Computed values

Crystal & Symmetry & Case & Method & Result \\
\hline
ordered Na$_{0.75}$Li$_{0.25}$Br$_{0.75}$Cl$_{0.25}$ & R3m, no. 160 & - & PET-OMat-S (machine-learned potential) & bulk modulus 16 GPa \\
Fe2PtNi & Pmmm & (110) surface, 8.5 Å film & PBEsol & density of states within about 0.2 eV of the Fermi level 0.887 states/eV per atom; spin polarisation near the Fermi level -58.85 %; largest spin moment on one atom 2.850 μB \\